{"compound": "α-cristobalite SiO₂(101) slab terminated by 4.9 single Si–OH groups per nm² of surface", "system": "etch step (*O)3SiH + HF(g) → (*O)2SiHF + *OH (HF breaking the Si-O back bond), in-plane cell area of 1.63 nm²", "method": "r2SCAN+rVV10", "d(Si–F) of the new bond in the product [Å]": 1.59, "d(O–H) of the new bond in the product [Å]": 0.96}
{"compound": "gaseous MoHCl4", "method": "PBE0-D3(BJ)", "Mo-H internuclear separation (center-ligand) [Å]": 1.648, "shortest Mo-Cl distance, centre to ligand [Å]": 2.219, "longest Mo-Cl bond length, centre to ligand [Å]": 2.266, "intrinsic atomic orbital partial charge on the central molybdenum [e]": 1.09, "q_Bader(Mo), central atom [e]": 1.91}
{"compound": "Ti(CH3)2Cp2 adsorbed on Si-terminated C54-TiSi2(111) precovered with 17.6 Ti per nm²", "system": "A = 1.82 nm²", "method": "rev-vdW-DF2", "remark": "the program warned about an electronic state; it may split as it lands", "nearest-neighbor distance from adsorbate Ti to surface Ti [Å]": 3.15, "shortest C–Ti bond length between adsorbate and surface [Å]": 2.18, "shortest H–Ti bond length between adsorbate and surface [Å]": 1.98, "longest Ti-C bond length in the adsorbate [Å]": 2.55, "longest C-H bond length in the adsorbate [Å]": 1.20, "length of the longest C-C bond within the adsorbed species [Å]": 1.53}
{"compound": "gas-phase dissociative electron attachment e⁻ + borazine → H5B3N3 (SMILES [B]1NBNBN1) + H⁻", "method": "CCSD(T)//ωB97X-D3(BJ)", "remark": "not checked against measurements", "0 K thermochemical limit for the reaction [eV]": 3.88}